DFT results

Within ωB97M-V//ωB97X-D3(BJ), the BeCl + Cl⁺ dissociation channel of isolated BeCl2⁺ (remark: not checked against measurements) is found to have a fragmentation energy at 0 K of 6.51 eV. the gas-phase dissociation Ta(SH)2⁺ (rearranged) → Ta(SH) + SH⁺ was studied in ωB97M-V//ωB97X-D3(BJ) (remark: not checked against measurements; unsure, as CCSD(T) disagrees; a ground state's spin is unsure), where its fragmentation energy at 0 K equals 7.93 eV. Within ωB97M-V//ωB97X-D3(BJ), the HfCl2(NH3) + Cl⁺ dissociation channel of isolated HfCl3(NH3)⁺ (remark: not checked against measurements; spin-contaminated) is found to have a fragmentation energy at 0 K of 12.44 eV. the TeCl + Cl⁺ dissociation channel of isolated TeCl2⁺ was studied in ωB97M-V//ωB97X-D3(BJ) (remark: not checked against measurements), where its fragmentation energy at 0 K equals 6.68 eV. the gas-phase dissociation SiH3(NMe2)⁺ → SiH3⁺ + NMe2 was studied in ωB97M-V//ωB97X-D3(BJ) (remark: not checked against measurements), where its fragmentation energy at 0 K equals 3.74 eV. Within ωB97M-V//ωB97X-D3(BJ), the gas-phase dissociation Mo(O)MeCl⁺ → MoOCl⁺ + CH3 (remark: not checked against measurements) is found to have a fragmentation energy at 0 K of 2.60 eV. the gas-phase dissociation AlOF⁻ → AlO + F⁻ was studied in ωB97M-V//ωB97X-D3(BJ) (remark: not checked against measurements), where its fragmentation energy at 0 K equals 4.08 eV. Within ωB97M-V//ωB97X-D3(BJ), the gas-phase dissociation IrCp(cod)⁻ → Ir(cod) + Cp⁻ (cod: 1,5-cyclooctadiene) (remark: not checked against measurements; the ion is at best metastable) is found to have a fragmentation energy at 0 K of 2.53 eV. the gas-phase dissociation CH2NH2⁺ → CH2=NH + H⁺ (parent molecule: aminomethyl radical) was studied in ωB97M-V//ωB97X-D3(BJ) (remark: not checked against measurements), where its fragmentation energy at 0 K equals 8.83 eV. the gas-phase dissociation C3F6⁺ → CF2CFCF2 + F⁺ (parent molecule: hexafluoropropene) was studied in ωB97M-V//ωB97X-D3(BJ) (remark: not checked against measurements), where its fragmentation energy at 0 K equals 12.18 eV. the gas-phase dissociation i-C3F7I⁻ → CF3CFICF2⁻ (as loosely held pieces) + F (parent molecule: heptafluoro-2-iodopropane) was studied in ωB97M-V//ωB97X-D3(BJ) (remark: not checked against measurements), where its fragmentation energy at 0 K equals 3.39 eV. Within ωB97M-V//ωB97X-D3(BJ), the gas-phase dissociation As(OMe)⁺ → As⁺ + OCH3 (remark: not checked against measurements; an atom's spin-orbit lowering may be too small) is found to have a fragmentation energy at 0 K of 4.36 eV. the CHF + Cl⁺ dissociation channel of isolated CHFCl⁺ was studied in ωB97M-V//ωB97X-D3(BJ) (remark: not checked against measurements), where its fragmentation energy at 0 K equals 8.08 eV. the gas-phase dissociation MgMeCl⁺ → MgMe⁺ + Cl was studied in ωB97M-V//ωB97X-D3(BJ) (remark: not checked against measurements), where its fragmentation energy at 0 K equals 2.20 eV. the gas-phase dissociation NHEt⁺ (rearranged) → MeCH=NH⁺ + H (parent molecule: ethylaminyl radical) was studied in ωB97M-V//ωB97X-D3(BJ) (remark: not checked against measurements), where its fragmentation energy at 0 K equals 5.21 eV. Within ωB97M-V//ωB97X-D3(BJ), the gas-phase dissociation AlH(SiMe3)⁻ → AlH⁻ + SiMe3 (remark: not checked against measurements) is found to have a fragmentation energy at 0 K of 2.62 eV.